DFT results

r²SCAN+rVV10 gives NH2 adsorbed on freestanding monolayer h-BN (intact molecule, surface coverage 0.74 nm^-2) a shortest non-bonded adsorbate N to surface B distance of 2.92 Å and a largest N-H bond length change upon adsorption of 0.001 Å.